Sn2PbO6 (P42/mnm) | r2SCAN meta-GGA | electronic permittivity by r2SCAN: 5.02
rocksaline MoMgN2 | r2SCAN meta-GGA | electronic permittivity by r2SCAN: 11.13
Pb4Ca2SrS7 (C2/m) | r2SCAN meta-GGA | electronic permittivity by r2SCAN: 7.56
BaSrO4 (C2/m) | r2SCAN meta-GGA | electronic permittivity by r2SCAN: 3.27